Calculated properties

r2SCAN+rVV10 run on Zn2AsI (Pna21) finished: enthalpy of formation = -0.38 eV/atom